cobaltic chloride (C2/m), free-standing 2D crystal, 1 layer by LDA => calculated band gap 1.00 eV
strontium dithionate (R3), free-standing 2D crystal, 4 layers by N12-SX (remark: doubtful: the cells may differ in a second way, such as a distortion that only some of them made, so their differences needn't come from the stated change) => calculated band gap 7.45 eV